DFT results

According to a mean-field microkinetic model on optB88-vdW//rev-vdW-DF2 (worse than guessing on published processes), Ru deposition on an Ru(0001) substrate by thermal ALD with sequential exposures to RuCl4 and then Zn(C2H5)2 (doses: 10 Pa for 2 s then 100 Pa for 10 s, with 5 s purges) (remark: this model missed its lab check; self-limited growth, with solid C favoured) has a net Ru atom uptake per ALD cycle at 200 °C of 11 atoms/nm² and a net Ru atom uptake per ALD cycle at 300 °C of 7.7 atoms/nm².